Simulation summary

## amorphous mixed oxide of indium, gallium and zinc in the atomic proportions 5:1:3, Ga atom (neighbours O at 1.81, 1.83, 1.83 and 1.92 Å; nearest metal Zn at 3.24 Å; 2.41 Å from the defect) at interstitial H (charge +1; as a hydroxyl; nearest metals Zn at 2.2 Å, Ga at 2.4 Å, In at 2.5 Å, In at 2.8 Å and In at 2.9 Å)
HSE06 on r²SCAN geometries results
remark: such values missed their lab check; a learned potential made the glass
quadrupole coupling C_Q of ⁷¹Ga: 21.4 MHz
field-gradient asymmetry η: 0.49

## amorphous In-Ga oxide (In:Ga = 1:1), Ga atom (bonded to 4 O at 1.82 to 1.89 Å) (the higher in coupling of 2 such), defect-free, quenched sample 1
HSE06 on r²SCAN geometries results
remark: such values missed their lab check; a learned potential made the glass
quadrupole coupling C_Q of ⁷¹Ga: 14.0 MHz

## gaseous InMe(NH3)⁻, doublet, in loosely held pieces, anion of: ammine(methyl)indium
ωB97X-D3(BJ) results
remark: the ion is at best metastable
Hirshfeld charge on the In atom: -0.54 e
Hirshfeld spin population on the In atom: 0.89

## H2O_ads + O_ads → 2 OH_ads on the (111) surface of copper
RPBE//rev-vdW-DF2 results
remark: a lower minimum lies just before the saddle
activation barrier from the separately adsorbed reactants: 0.08 eV

## Mg single atom + 2 V_Se2 (adjacent columns) in free-standing 1H-MoSe2 monolayer
rev-vdW-DF2 on r²SCAN+rVV10 geometries results
remark: the same calculation in r2SCAN+rVV10 missed its lab check
binding energy (at its deepest site, against the free atom, positive if bound): 2.06 eV
energy relative to the free atom (at the transition state for passing through): -1.13 eV
energy relative to an adatom on the pristine sheet (at its deepest site): -1.72 eV
energy relative to an adatom on the pristine sheet (at the transition state for passing through): -0.78 eV

## lithium interstitial in amorphous Y2Si2O7, Fermi level at mid-gap
DD-PBE0 on r²SCAN geometries results
remark: not checked against measurements; a learned potential made the glass
most stable charge state: 1 e

## bare TiN(100), reaction Ru(tmm)(CO)3 → Ru(tmm)(CO)2* + CO* (Ru(tmm)(CO)3 = tricarbonyl(trimethylenemethane)ruthenium) at a full inhibitor layer of butanal (bound by butanal → C4H7O* + ½ H2; 5.6 per nm²), less one molecule per cell,, 1.78 nm² cell
rev-vdW-DF2//r²SCAN+rVV10 results
remark: not checked against measurements
transition-state energy (relative to the separated reactants): 2.30 eV
activation barrier (from the adsorbed state): 2.61 eV
shift of the transition-state energy by the inhibitor (inhibited less uninhibited surface, each at its best site): 2.60 eV
reaction energy (from the separated reactants to the adsorbed products): 0.81 eV

## α-cristobalite SiO2(101) with 4.9 single silanols per nm², band of the Si-O stretch of OH bonded to Si (mixed with the motion of the slab's own bonds; one mode per cell) at the reacting site after the step O-H* + Ru(EtCp)(dmpd) → O-Ru(EtCp)* + Hdmpd (dmpd = 2,4-dimethylpentadienyl), 1.6 nm² cell
rev-vdW-DF2 results
remark: not checked against measurements; the product may have lower forms
infrared intensity (per cell, field normal to the surface): 45 km/mol

## Si0.5Ge0.5(100)-(2×1), with one H on each dimer atom, surface Si atom (bonded to H and Ge, and to 2 O of the adsorbate; 0.9 Å above the adsorbate-free surface's top heavy atom) beside reacted RuO4 (split into O3Ru (on Ge and Si) and O (on Si)), coverage 0.82 per nm²
r²SCAN on r²SCAN+rVV10 geometries results
remark: one random arrangement of the alloy; other products may be lower
Bader charge of Si (ground state): 2.44 e
Bader charge of Si (with the core hole, counting its charge): 1.99 e

## Sc2Pd (Fd-3m), r2SCAN structure
r²SCAN + Boltzmann transport with a constant mean free path results
remark: this method missed its lab check; it has a gap, or nearly one, in some functional, so may be no metal; the bands' parts of the mean Hall coefficient nearly cancel, so unequal scattering could change even its sign
apparent carrier density from the size of the mean Hall coefficient at 295 K: 3.77 ×10²² cm⁻³
Hall mobility at 295 K per nm of mean free path: 0.262 cm²/(V s)

## amorphous HfO2 bearing 6.7 OH groups per square nanometer, Cl atom (bonded to Hf; accepting an H bond from O; one of 3 alike) of intact adsorbed HfCl4, coverage 0.84 per nm²
HSE06 ΔSCF on r²SCAN+rVV10 geometries results
remark: not checked against measurements; one small patch, and a learned potential made the glass
core-level Cl 2p3/2 binding-energy shift (relative to Cl bonded to Hf in gaseous HfCl4): -3.04 eV

## gaseous Te(SH), name: (sulfanyl)tellurium
PBE0-D3(BJ)//ωB97X-D3(BJ) results
remark: not checked against measurements
vertical ionization energy: 8.52 eV
vertical electron affinity: 1.81 eV
adiabatic electron affinity: 1.95 eV
anion vertical detachment energy: 1.98 eV

## electron-attachment-induced fragmentation of vapor-phase SbHF2 into SbHF⁻ and neutral F
ωB97M-V//ωB97X-D3(BJ) results
remark: not checked against measurements
thermochemical threshold energy at 0 K: 3.22 eV

## oxygen vacancy (V_O) close to the interface between amorphous Al2O3 and amorphous SiO2, 4.4 Å into the amorphous Al2O3 from interface 1, at a site bonded to 3 Al, Fermi level at the VBM of amorphous Al2O3, against O2 molecules
HISS results
remark: one site in one model; not checked against measurements
formation energy (charge 0): 6.45 eV
formation energy (charge -1): 12.70 eV
formation energy (charge -2): 18.73 eV

## Bi-substituted GaAs (F-43m, As-site dopant fraction 6.25%, dopant concentration 1.4×10²¹ cm⁻³), periodic array of neutral dopants, at the undoped r2SCAN lattice, no spin-orbit coupling
HSE06 on r²SCAN geometries results
remark: not checked against measurements
number of free carriers per dopant in the host's bands: 0.00
calculated band gap of the undoped host: 1.300 eV
calculated gap between the doped cell's filled and empty bands (at the sampled k-points): 1.191 eV

## gas-phase ion-pair formation e⁻ + InBr3(py) → InBr3⁻ + pyridine⁺ + e⁻, py: pyridine
r²SCAN-D4//ωB97X-D3(BJ) results
remark: not checked against measurements
thermochemical threshold energy at 0 K: 7.61 eV

## 3-cation-layer brookite TiO2(001) slab in vacuum, indexed on a 9.2 × 5.4 × 5.1 Å cell, bare
PBEsol on r²SCAN+rVV10 geometries results
remark: not checked against measurements; it may have no barrier to the lower form; these methods wrongly put other TiO2 phases below rutile; only metastable
energy relative to the bulk rutile (P42/mnm) phase: 571.2 meV per cation

## a bilayer of α-In2Se3-type Ga2S3 (fourfold side down) on α-In2Se3-type Ga2S3 (fourfold side up) sliding from AcBbA BaAcB to AcBbA CbBaC stacking, sites lettered from the bottom, anions in capitals
LDA results
remark: not checked against measurements; the LDA lacks long-range dispersion
interlayer binding energy (in AcBbA CbBaC stacking): 8.46 meV/Å²

## gas-phase SiF2⁺ production via e⁻ + SiF2(OSiH3) → SiF2⁺ + SiH3O + 2e⁻
CCSD(T)//ωB97X-D3(BJ) results
remark: not checked against measurements
thermochemical threshold energy at 0 K: 14.45 eV

## interstitial O2 molecule in a-GaZnO with Ga:Zn = 5:1, charge -2, as a peroxide ion, with O bonded to Ga at 1.95 Å, Ga at 2.21 Å, Ga at 2.23 Å, and O bonded to Zn at 1.93 Å, Zn at 2.01 Å
r²SCAN results
remark: a learned potential made the glass
O-O bond length: 1.479 Å
highest harmonic wavenumber of the defect's atoms, with the host held: 898 cm-1
mean Bader charge of that O: -0.72 e

## monoclinic ordered Ga0.125Al0.875N (Cm, no. 8), interstitial boron (B_i), an ordered alloy
HSE06 results
remark: a lower state may be missing; this method missed its lab check
highest stable charge: 3 e
lowest stable charge: -1 e

## 180° DW on (21-30) in wurtzite-type Al0.500Ga0.500N, an IDB* with a kink every 2½ cells, whose step moves those kinks, one random arrangement of 216 sites
LDA on r²SCAN+rVV10 geometries results
remark: not checked against measurements
wall energy: 350 mJ/m²

## cubic Pt (Fm-3m, no. 225), isolated [110] wire in vacuum, 0.74 nm in diameter,, 8 atoms per repeat
PBEsol results
remark: functionals differ widely on its moments; another spin state competes
density of states at the Fermi level: 1.92 states/(eV atom)

## La/Nb co-doped tetragonal Hf0.5Zr0.5O2 (P42/nmc) with 12.5% La and 12.5% Nb on the cation sites, stress-free, one quasi-random Hf12Zr12La4Nb4O64 cell
PBEsol results
remark: not checked against measurements
shortest edge of the pseudocubic cell: 5.138 Å
middle edge of the pseudocubic cell: 5.147 Å
longest edge of the pseudocubic cell: 5.213 Å

## polar orthorhombic (Pca21) Hf0.5Zr0.5O2 with S on 3.12% of the anion sites, stress-free, one quasi-random Hf16Zr16O62S2 cell, uniform polarization reversal with oxygen crossing the cation planes, through Pbcm
r²SCAN results
remark: the same calculation in r2SCAN+rVV10 missed its lab check; real films switch at far lower fields
intrinsic coercive field from the path's steepest slope (forward): 13.0 MV/cm
intrinsic coercive field from the path's steepest slope (backward): 12.8 MV/cm

## N_O defect in a-In-Ga-Zn-O with a cation ratio of In:Ga:Zn = 3:1:2, at an O site originally bonded to In at 2.07 Å, In at 2.13 Å, In at 2.15 Å
r²SCAN results
remark: a learned potential made the glass; not checked against measurements, and a related check on crystals missed; one site in one model; includes a lasting rearrangement of the glass; in a larger cell the conduction band may take its electrons
transition level above valence band (+1/-1): 1.31 eV

## isolated S⁰–V⁰ atom pair, lowest electronic state found, head-on collision, by centre-of-mass energy
scalar-relativistic PBE0 results
remark: not checked against measurements
distance of closest approach (at 1 eV): 1.566 Å
distance of closest approach (at 3 eV): 1.510 Å
distance of closest approach (at 10 eV): 1.374 Å
distance of closest approach (at 30 eV): 1.172 Å
distance of closest approach (at 100 eV): 0.915 Å
distance of closest approach (at 300 eV): 0.696 Å

## 3-layer stack of H-MoTe2 in AbA BcB CaC stacking, sites lettered from the bottom, anions in capitals
HSE06 on r²SCAN+rVV10 geometries results
remark: not checked against measurements
calculated band gap: 1.40 eV

## the gas-phase reaction SiH3OCH(CH2N(CH3)2)(CH3) → SiHOCH(CH2N(CH3)2)(CH3) + H2
transition-state theory on ωB97M-V//PBE0-D3(BJ) with Lindemann falloff results
remark: this method missed its lab check on main-group rates
log10 of the rate constant in s⁻¹ (300 °C, in 100 Pa of N2): -10.5

## clean RuAl(110), surface Ru atom (bonded to 6 Al and 4 Ru, and to O of the adsorbate; 0.1 Å above the adsorbate-free surface's top heavy atom) beside intact adsorbed N2O, coverage 1.00 per nm²
r²SCAN+rVV10 results
remark: at best metastable, as a reacted form is lower
shortest bond length Ru-Al: 2.58 Å
longest bond length Ru-Al: 2.66 Å
shortest bond length Ru-Ru: 2.98 Å
longest bond length Ru-Ru: 3.02 Å
bond length Ru-O (to the adsorbate): 2.03 Å

## cubic CoSi2 (Fm-3m, no. 225), suspended (110)-oriented film, 0.75 nm in thickness,, 4 atomic layers, with 5 Cl atoms/nm² adsorbed in an ordered layer on the top face
r²SCAN results
height of Cl above the film's highest atom: 1.75 Å
shortest distance from adsorbed Cl to Si: 2.19 Å
shortest distance from adsorbed Cl to Co: 2.37 Å

## the reaction SiH* → H* + Si* on Co(0001)
r²SCAN+rVV10//rev-vdW-DF2 results
remark: the same calculation in rev-vdW-DF2 missed its lab check; the saddle is mainly another motion than the bond's breaking
activation barrier from the adsorbed reactant: 0.50 eV